{"compound": "HgZnTe2", "space_group": "P3m1", "system": "at the lattice parameters of CdZnTe2", "method": "GGA-PBE", "⟨dNN⟩ [Å]": 2.729, "⟨d⟩ from the Hg site to its 4 NNs [Å]": 2.837}
{"compound": "InGa4AlAs6", "space_group": "P3m1", "system": "uniaxial strain ∥ [0001]: -1.5%, transverse dimensions constant", "method": "GGA-PBEsol", "⟨dNN⟩ [Å]": 2.450, "shortest As–X distance (X in the first shell) [Å]": 2.429, "d_max from As to its first coordination shell [Å]": 2.602}
{"compound": "TaNbSi4", "space_group": "P2", "system": "[001]–[100] shear strain: +3.38%", "method": "r²SCAN", "⟨dNN⟩ [Å]": 2.560, "shortest Si–X distance (X in the first shell) [Å]": 2.529, "d_max from Si to its first coordination shell [Å]": 3.410}
{"compound": "silicon diphosphate (SiP2O7)", "space_group": "P63/m", "system": "+3% (0001) biaxial strain, out-of-plane dimension fixed", "method": "GGA-PBEsol", "⟨dNN⟩ [Å]": 1.554, "shortest O–X distance (X in the first shell) [Å]": 1.523, "d_max from O to its first coordination shell [Å]": 1.577}
{"compound": "YAlP2", "space_group": "P3m1", "system": "on the lattice of InAlP2", "method": "GGA-PBE", "⟨dNN⟩ [Å]": 2.393, "⟨d⟩ from the Y site to its 4 NNs [Å]": 2.595}
{"compound": "Sn3C2Ge", "space_group": "P3m1", "system": "-3.6% (0001) biaxial strain, out-of-plane dimension fixed", "method": "GGA-PBEsol", "⟨dNN⟩ [Å]": 2.223, "shortest C–X distance (X in the first shell) [Å]": 2.154, "d_max from C to its first coordination shell [Å]": 2.190}
{"compound": "BaPO3", "space_group": "P21/c", "system": "+3% uniaxial strain along [100], other dimensions held", "method": "GGA-PBEsol", "⟨dNN⟩ [Å]": 1.777, "shortest Ba–X distance (X in the first shell) [Å]": 2.708, "d_max from Ba to its first coordination shell [Å]": 3.008}
{"compound": "Ba2TiTaO6", "space_group": "P4/mmm", "system": "uniaxial strain ∥ [001]: +2.4%, transverse dimensions constant", "method": "r²SCAN", "⟨dNN⟩ [Å]": 2.186, "shortest O–X distance (X in the first shell) [Å]": 2.026, "d_max from O to its first coordination shell [Å]": 2.129}
{"compound": "In2Al2N3Sb", "space_group": "P3m1", "system": "-3% (0001) biaxial strain, out-of-plane dimension fixed", "method": "r2SCAN+D3(BJ)", "⟨dNN⟩ [Å]": 2.047, "shortest In–X distance (X in the first shell) [Å]": 2.045, "d_max from In to its first coordination shell [Å]": 2.219}
{"compound": "InAlO3", "space_group": "Cm", "system": "+2% biaxial strain in the (010) plane, other dimensions held", "method": "GGA-PBE", "⟨dNN⟩ [Å]": 1.928, "shortest O–X distance (X in the first shell) [Å]": 1.829, "d_max from O to its first coordination shell [Å]": 2.143}
{"compound": "Mg2Zn2S3Se", "space_group": "P3m1", "system": "at the lattice parameters of Cd2Zn2S3Se", "method": "GGA-PBEsol", "⟨dNN⟩ [Å]": 2.424, "⟨d⟩ from the Mg site to its 4 NNs [Å]": 2.493}
{"compound": "CdO", "space_group": "P4/nmm", "method": "PBE+D3(BJ)", "remark": "doubtful", "⟨dNN⟩ [Å]": 2.259, "⟨d⟩ from the Cd site to its 4 NNs [Å]": 2.259}
{"compound": "B2 AlIr", "space_group": "Pm-3m", "system": "at the lattice parameters of AlCu", "method": "GGA-PBE", "⟨dNN⟩ [Å]": 2.594, "⟨d⟩ from the Ir site to its 8 NNs [Å]": 2.594}
{"compound": "Sc2ZrN2S2", "space_group": "P-6m2", "system": "on the lattice of In2ZrN2S2", "method": "GGA-PBE", "⟨dNN⟩ [Å]": 2.415, "⟨d⟩ from the Sc site to its 7 NNs [Å]": 2.607}
{"compound": "PtSn2", "space_group": "I4/mmm", "system": "at the lattice parameters of PtBi2", "method": "PBE+D3(BJ)", "⟨dNN⟩ [Å]": 2.922, "⟨d⟩ from the Sn site to its 4 NNs [Å]": 2.922}
{"compound": "TiTa2Al9", "space_group": "Fmmm", "system": "+1.5% (001) biaxial strain, out-of-plane dimension fixed", "method": "GGA-PBEsol", "⟨dNN⟩ [Å]": 2.696, "shortest Ti–X distance (X in the first shell) [Å]": 2.675, "d_max from Ti to its first coordination shell [Å]": 2.896}
{"compound": "Pt4GeSi3", "space_group": "Pmn21", "system": "+3.6% (010) biaxial strain, out-of-plane dimension fixed", "method": "GGA-PBEsol", "⟨dNN⟩ [Å]": 2.437, "shortest Ge–X distance (X in the first shell) [Å]": 2.519, "d_max from Ge to its first coordination shell [Å]": 3.017}
{"compound": "PtO2", "space_group": "Fm-3m", "method": "r²SCAN", "⟨dNN⟩ [Å]": 2.170, "a-axis lattice constant [Å]": 5.012, "shortest distance between platinum and a neighbouring atom [Å]": 2.170}
{"compound": "Na2GeO2", "space_group": "P212121", "system": "at the lattice parameters of Na2SnO2", "method": "GGA-PBEsol", "⟨dNN⟩ [Å]": 2.060, "⟨d⟩ from the Ge site to its 3 NNs [Å]": 1.885}
{"compound": "tetragonal caesium superoxide", "space_group": "I4/mmm", "system": "-3.6% (001) biaxial strain, out-of-plane dimension fixed", "method": "GGA-PBEsol", "⟨dNN⟩ [Å]": 1.860, "shortest Cs–X distance (X in the first shell) [Å]": 2.902, "d_max from Cs to its first coordination shell [Å]": 3.022}
{"compound": "barium disulfide (BaS2)", "space_group": "C2/c", "system": "[100]–[010] shear strain: +4.5%", "method": "GGA-PBE", "⟨dNN⟩ [Å]": 2.477, "shortest Ba–X distance (X in the first shell) [Å]": 3.161, "d_max from Ba to its first coordination shell [Å]": 3.289}
{"compound": "P4S5", "space_group": "P21/m", "system": "+3.6% shear strain between [100] and [010]", "method": "r2SCAN+D3(BJ)", "⟨dNN⟩ [Å]": 2.107, "shortest S–X distance (X in the first shell) [Å]": 2.100, "d_max from S to its first coordination shell [Å]": 2.129}
{"compound": "ZnS", "space_group": "P63mc", "system": "+4.5% biaxial strain in the (0001) plane, other dimensions held", "method": "GGA-PBEsol", "⟨dNN⟩ [Å]": 2.358, "shortest Zn–X distance (X in the first shell) [Å]": 2.357, "d_max from Zn to its first coordination shell [Å]": 2.401}
{"compound": "Co3Ni2Si10", "space_group": "C2/m", "system": "[010]–[001] shear strain: +1.5%", "method": "DFT-LDA", "⟨dNN⟩ [Å]": 2.276, "shortest Co–X distance (X in the first shell) [Å]": 2.262, "d_max from Co to its first coordination shell [Å]": 2.312}